First-principles data

Compound & Space group & System & Method & Volume [Å³ per atom] \\
\hline
C6H5FN2 & P-1 & at 4 GPa & PET-OMAD-S+D3(BJ) (machine-learned potential) & 8 \\